Crystal	Case	Theory	Remark	Result
bare amorphous InGaZnO4 substrate	surface Ga atom (bonded to 4 O, and to N of the adsorbate; 1.7 Å below the adsorbate-free surface's top heavy atom) beside intact adsorbed ZrCp(NMe2)3, coverage 0.86 per nm²	r2SCAN on r2SCAN+rVV10 geometries	one small patch, and a learned potential made the glass; at best metastable, as a reacted form is lower	Ga Bader charge (ground state) 1.84 e; final-state Bader charge of Ga, including the core-hole charge 2.19 e
β-gallia	V_O-N_O associate, charge -1, on the O site with 3 Ga at 1.84 to 1.94 Å and the O site with 4 Ga at 1.87 to 2.07 Å	r²SCAN	-	net Bader charge of one gallium atom located 2.9 Å from the centre of the defect 1.30 e; net Bader charge of one oxygen atom located 3.0 Å from the centre of the defect -1.29 e; net Bader charge of one oxygen atom located 3.1 Å from the centre of the defect -1.32 e; net Bader charge of one gallium atom located 3.2 Å from the centre of the defect 1.93 e; net Bader charge of one oxygen atom located 3.3 Å from the centre of the defect -1.31 e; average Bader charge of 4 O atoms 3.8 Å from the defect center -1.30 e